[r²SCAN] H-decorated O vacancy near the interface of amorphous Al2O3 on amorphous SiO2, 0.5 Å into the amorphous Al2O3 from interface 2 (remark: one site in one model; shallow levels aren't counted; the passivant doesn't stay bonded at the defect; includes a wider rearrangement of the stack; probably a metastable form; its depth differs with its charge): stable charge with the Fermi level at the VBM of amorphous Al2O3 = 3 e, stable charge with the Fermi level at the CBM of amorphous Al2O3 = -1 e